First-principles data

compound  space group  method  elastic stiffness C11 [GPa]  elastic stiffness C12 [GPa]  elastic stiffness C13 [GPa]  elastic stiffness C22 [GPa]  elastic stiffness C23 [GPa]  elastic stiffness C33 [GPa]
C32H24Br4N8O10Zn  P-1  r²SCAN+rVV10  49.9  11.1  17.9  28.9  18.2  35.8